DFT results

We ran r2SCAN+SOC on a neutral vacancy on the barium sublattice in In₂SrBa₂As₄ (P1̄, triclinic) (36-atom simulation cell, with respect to the elemental phases) (remark: doubtful: it includes the strain energy of another functional's geometry) and found that its ΔE_f is 4.10 eV.
When Si substituting for Ge (site 1 of 2) in CuGe2P3 (Cc) (1 in 12) is calculated with HSE06, the theoretical widest gap in the density of states around E_F is 0.697 eV and the theoretical occupied-unoccupied gap is 0.697 eV. In experiments on undoped CuGe2P3 (phase not stated), the band gap is 0.9 eV (298 K).
When a bromine-for-oxygen substitution (site 1 of 4) in Al₄SrO₇ (C2/c, monoclinic) (1 out of 28) is calculated with r2SCAN, the a is 13.21 angstrom, the b lattice parameter is 9.140 angstrom, the c-axis length is 5.600 angstrom, the average distance from the impurity site to the 2 nearest atoms is 2.579 angstrom and the relative change in volume per atom is 3.856 %.
When a titanium-for-vanadium substitution in VNaO₂F₂ (P2₁, monoclinic) (1 out of 4) is calculated with r2SCAN+D3(BJ)-ATM, the substitution energy E_sub is 0.25 eV.
When a neutral vacancy on the sulfur sublattice (site 3 of 4) in SnMo₂WS₈ (P6̄m2, hexagonal) (48 atoms per supercell) is calculated with HSE06+D3(BJ), the theoretical widest gap in the density of states around E_F is 0.337 eV and the theoretical occupied-unoccupied gap is 0.337 eV.
When the AuCuCs₂Cl₆ (100) surface (I4/mmm, tetragonal) (10.7 Å thick film) is calculated with HSE06, the mean nearest-neighbour distance is 2.526 angstrom, the slab thickness between the outermost nuclei is 10.78 angstrom and the minimum distance between any two atoms is 2.126 angstrom.
We ran r2SCAN on IrPt3 (P4/nmm) and found that its N(E) within ~0.2 eV of E_F is 1.386 states/eV per atom.
We ran r2SCAN+rVV10 on Na2NiH4 (I4/mmm) and found that its N(E) within ~0.4 eV of E_F is 0.152 states/eV per atom.
We ran rVV10 on YTeBr (Pmmn) and found that its mean atomic volume is 35.0 A^3/atom.
We ran HSE12s on a titanium-for-hafnium substitution (next to 2 S and 4 Se) in a sheet of Zr₃Hf₂S₇Se₃ (1 out of 4) and found that its conduction band minimum below the vacuum level is 5.12 eV.
When a neutral vacancy on the ytterbium sublattice in AgYbO₂ (R3̄m, rhombohedral) (28 atoms per supercell) is calculated with r2SCAN (remark: doubtful), the N(E) within ~0.4 eV of E_F is 1.906 states/eV per atom.
When the (10-11) surface of LiSnAs (R-3m) (14.4 Å film) is calculated with LDA, the theoretical minimum direct band gap is 0.474 eV.
We ran HSE06+D3(BJ) on an antimony-for-sulfur substitution in MoWSSe₃ (Pmm2, orthorhombic) (1 out of 8) and found that its substitution energy E_sub is 2.73 eV.
We ran PET-MAD-S 1.6 (machine-learned potential) on BiYLa (P4/nmm, tetragonal) and found that its E_f is -0.86 eV atom⁻¹.
We ran TM on AuPd₅Mg₂Ca₄As₈ (P4̄2m, tetragonal) (far configuration) (remark: doubtful: it includes the strain energy of another functional's geometry) and found that its pair interaction energy (negative = attractive) is 0.014 eV.
We ran LDA on a silicon-for-gallium substitution (14-fold site) in Ga₃CoSc (Pm3̄m, cubic) (1 out of 18) (remark: doubtful: it includes the strain energy of another functional's geometry) and found that its substitution energy E_sub is 0.08 eV.
When Ni₂YbP₂ (Fmmm, orthorhombic) is calculated with r2SCAN, the mean atomic volume is 13.7 A^3/atom.
We ran AM05 on Sr₄SiGe₃F₄ (Pm, monoclinic) (remark: doubtful: it includes the strain energy of another functional's geometry) and found that its E_f is -2.13 eV atom⁻¹.
We ran mTASK on the AgW₆ (101̄0) surface (R3̄, rhombohedral) (6.9 Å thick film) and found that its electron work function is 4.10 eV.
When the AlLaSi₂ (112̄0) surface (P3̄m1, trigonal) (8.3 Å thick film) is calculated with r2SCAN, the surface energy per unit area is 0.97 J/m².
We ran PBEsol on the (010) surface of Hf2Zr2NbN5 (Imm2) (9.0 Å film) and found that its electron work function is 2.42 eV.
When a neutral vacancy on the copper sublattice (site 1 of 4) in Cu₉Pd₂Pt (P4/mmm, tetragonal) (48-atom simulation cell, with respect to the elemental phases) is calculated with HSE06 (remark: doubtful: it includes the strain energy of another functional's geometry), the ΔE_f is 1.38 eV.
We ran vdW-DF2 on the Bi₃CuO₆ (110) surface (P2/m, monoclinic) (9.5 Å thick film) (remark: doubtful: it includes the strain energy of another functional's geometry) and found that its surface energy per unit area is 0.66 J/m².
When a neutral vacancy on the ruthenium sublattice (site 3 of 3) in Al₆CoRu₅ (P4/mmm, tetragonal) (24-atom simulation cell, with respect to the elemental phases) is calculated with PBEsol, the ΔE_f is 1.41 eV.